Simulation summary

## Pb<sub>3</sub>Zn<sub>2</sub>S<sub>2</sub>Te<sub>3</sub> (Cm, No. 8)
MACE-MPA-0 (machine-learned potential) results
G<sub>Hill</sub>: 7.10 GPa
aggregate Young's modulus Y (VRH): 18.54 GPa
Hill-averaged Poisson ratio: 0.305
polycrystalline P-wave velocity: 2.031 km s⁻¹
v<sub>t</sub> (polycrystal): 1.076 km s⁻¹
θ<sub>D</sub>^el: 112.2 K

## NbGa (Cmcm, No. 63)
MACE-MPA-0 (machine-learned potential) results
G<sub>Hill</sub>: 52.42 GPa
aggregate Young's modulus Y (VRH): 142.8 GPa
Hill-averaged Poisson ratio: 0.362
polycrystalline P-wave velocity: 5.425 km s⁻¹
v<sub>t</sub> (polycrystal): 2.519 km s⁻¹
θ<sub>D</sub>^el: 332.8 K

## BaSrAgBi (F-43m, No. 216)
PBEsol results
G<sub>Hill</sub>: 18.80 GPa
aggregate Young's modulus Y (VRH): 47.49 GPa
single-crystal elastic constant C11: 60.15 GPa
single-crystal elastic constant C12: 20.03 GPa
single-crystal elastic constant C44: 18.00 GPa
Hill-averaged Poisson ratio: 0.263

## Mo2WSi6 (C222)
PET-MAD-S 1.6 (machine-learned potential) results
G<sub>Hill</sub>: 139.2 GPa
aggregate Young's modulus Y (VRH): 334.6 GPa
Hill-averaged Poisson ratio: 0.202
polycrystalline P-wave velocity: 7.014 km s⁻¹
v<sub>t</sub> (polycrystal): 4.288 km s⁻¹
θ<sub>D</sub>^el: 595.6 K

## Ti3MoAl4 (C2)
MACE-MPA-0 (machine-learned potential) results
remark: doubtful: the cell is unstable against strain in DFT
G<sub>Hill</sub>: 59.25 GPa
aggregate Young's modulus Y (VRH): 154.7 GPa
Hill-averaged Poisson ratio: 0.306
polycrystalline P-wave velocity: 6.815 km s⁻¹
v<sub>t</sub> (polycrystal): 3.605 km s⁻¹
θ<sub>D</sub>^el: 477.9 K

## BaPAs (P2<sub>1</sub>/m, No. 11)
SevenNet-0 (machine-learned potential) results
G<sub>Hill</sub>: 13.40 GPa
aggregate Young's modulus Y (VRH): 36.18 GPa
Hill-averaged Poisson ratio: 0.350
polycrystalline P-wave velocity: 3.500 km s⁻¹
v<sub>t</sub> (polycrystal): 1.680 km s⁻¹
θ<sub>D</sub>^el: 184.4 K

## MgHfN<sub>2</sub> (R-3m, No. 166)
PBEsol results
G<sub>Hill</sub>: 142.3 GPa
aggregate Young's modulus Y (VRH): 344.0 GPa
single-crystal elastic constant C11: 464.4 GPa
single-crystal elastic constant C12: 100.1 GPa
single-crystal elastic constant C13: 71.79 GPa

## CaRuAs (P-6m2, No. 187)
SevenNet-l3i5 (machine-learned potential) results
G<sub>Hill</sub>: 13.68 GPa
aggregate Young's modulus Y (VRH): 38.46 GPa
single-crystal elastic constant C11: 172.5 GPa
single-crystal elastic constant C12: 150.5 GPa
single-crystal elastic constant C13: 49.56 GPa
single-crystal elastic constant C33: 38.82 GPa